Task: estimate the r2SCAN ΔSCF result for Ga at a substitutional site adjacent to Te at a substitutional site in diamond cubic Si (space group Fd-3m, cubic) (charge +1, atom: Te with 3 Si at 2.60 Å and 1 Ga at 2.72 Å, part of the defect) (remark: such values missed their lab check, which had only other elements; one k-point can split like atoms by about 0.3 eV).
Answer: Te 3d core-level binding energy shift relative to substitutional Te on the Si site in charge state +2 -0.59 eV, Te 3d initial-state CLS vs. Te_Si (q = +2) -0.65 eV and Te 3d XPS shift due to final-state effects (referenced to tellurium substituting for silicon in the +2 charge state) 0.06 eV